Q: What does HSE06+SOC give for the In<sub>0.1875</sub>Al<sub>0.0625</sub>Ga<sub>0.75</sub>As/Al<sub>x</sub>Ga<sub>1−x</sub>As (x = 0.8125) interface on GaAs(001)?
A: The CBO (second layer relative to the first layer) is 0.334 eV, the VBO (first layer relative to the second layer) is 0.511 eV, the theoretical band gap E<sub>g</sub> of the first layer is 1.12 eV and the theoretical band gap E<sub>g</sub> of the second layer is 1.97 eV.

Q: What does a dielectric-dependent hybrid+SOC give for the SrSnO<sub>3</sub>/LaScO<sub>3</sub> interface on PbTiO<sub>3</sub>(001) (remark: this method failed a lab check: barrier for electrons)?
A: The CBO (second layer relative to the first layer) is 2.46 eV.

Q: What does DFT-r2SCAN give for the a-Y<sub>0.9</sub>In<sub>0.1</sub>O<sub>1.5</sub>/4H-SiC interface (remark: a learned potential made the glass)?
A: The gate dielectric density is 5.09 g cm⁻³ and the electronic contribution to the insulator's dielectric constant is 3.79.

Q: What does r2SCAN+rVV10 with HSE06 band edges give for the 2D heterostructure Bi<sub>2</sub>Te<sub>3</sub>/ZrSe<sub>3</sub>?
A: The CBO (top layer relative to the bottom layer) is -0.445 eV.

Q: What does r2SCAN+rVV10 with HSE06 band edges give for Pnma SrCO3(101) on P-1 HfZrO4(001) [baddeleyite (001)]?
A: The VBO (film relative to the substrate) is -0.818 eV and the CBO (film relative to the substrate) is 0.216 eV.

Q: What does r2SCAN+rVV10 give for SnTe(100) with a KCl(100) overlayer?
A: The work of separation is 0.325 J/m2, the minimum atom–atom distance between film and substrate is 3.43 Å and the interface dipole is -0.852 eV.

Task: estimate the r2SCAN+rVV10 result for I41/amd Sn(100) on Pm-3m NdZn(110).
Answer: work of separation 1.90 J/m2, minimum atom–atom distance between film and substrate 2.87 Å and contact potential difference 0.732 eV

Q: What does r2SCAN+rVV10 with HSE06 band edges give for a ThTe(111) contact to NiCl<sub>2</sub>(0001) (remark: this method failed a lab check: a barrier's change between two metals on one substrate)?
A: The φ<sub>Bn</sub> is 1.18 eV and the φ<sub>Bp</sub> is 3.05 eV.

Q: What does r2SCAN+rVV10 with HSE06 band edges give for P63/mmc Pm(0001) on I4/mmm Pr2O2Te(101), fit 2 (remark: this method failed a lab check: a barrier's change between two metals on one substrate; 4f levels left out)?
A: The φ<sub>Bn</sub> is 0.319 eV and the φ<sub>Bp</sub> is 1.93 eV.

Q: What does r2SCAN+rVV10 give for YAg(110) with a Co<sub>2</sub>MnAl(110) overlayer?
A: The work of separation is 2.89 J/m2, the minimum atom–atom distance between film and substrate is 2.42 Å and the contact potential difference is 1.24 eV.

Task: estimate the DFT-r2SCAN result for amorphous Si0.8B0.2O1.9 on GaN (remark: a learned potential made the glass).
Answer: gate dielectric density 2.18 g cm⁻³ and electronic contribution to the insulator's dielectric constant 2.14

Task: estimate the DFT-r2SCAN result for the Sn<sub>3</sub>Ta/a-HfO<sub>2</sub> interface (remark: a learned potential made the glass; this method failed a lab check: effective work function on HfO₂).
Answer: effective work function (EWF) 4.16 eV